Simulation summary

ordered Cd₀.₅Hg₀.₅O(11-20) surface (R-3m, rhombohedral), slab thickness = 7.0 Å; SOGGA; electron affinity: 4.45 eV
PdAg₂(100) surface (Pnma, orthorhombic), slab thickness = 11.5 Å; GGA-PBEsol; calculated band gap: 0.00 eV
SrAg₅In, (100) thin film, about 7 Å thick, with lithium in place of the outermost silver; HSEsol+SOC; calculated band gap: 0.00 eV
HfPtNiZn (I-4m2, tetragonal); LDA; density of states within about 0.2 eV of the Fermi level: 0.438 states/eV per atom; mean Fermi velocity: 2.698 10⁵ m/s